Q: What does r2SCAN ΔSCF on r2SCAN+rVV10 geometries give for a surface N atom (bonded to 2 H, N and Al; donating 2 H bonds to N; level with the adsorbate-free surface's top heavy atom) beside reacted F2 (split into HF (with H from the slab, with no bond to the surface) and F (on Al)) on AlN(0001) with 75% NH<sub>2</sub> and 25% NH<sub>3</sub> on the top-layer Al sites (coverage 1.00 per nm²) (remark: its lab check passed, but had no case like this; the slab has an unscreened polarization field; other products may be lower)?
A: The relaxation contribution to the N 1s chemical shift with respect to the substrate peak is 0.97 eV.

Q: What does PBEsol ΔSCF on HSE06 geometries give for an N atom (bonded to 3 Si at 1.71 to 1.78 Å; 3.4 Å from the defect's centre; 3.7 Å into the amorphous Si3N4 from the interface) at an N vacancy (charge -3; 5.8 Å into the amorphous Si3N4 from the interface) in a stack of SiO<sub>2</sub> on the Si<sub>3</sub>N<sub>4</sub> substrate (remark: atoms' shifts narrowly missed their lab check; one small model of the interface; atoms move off their sites)?
A: The screening part of the defect-induced N 1s core-level shift (same atom, with vs. without the defect) is 0.00 eV.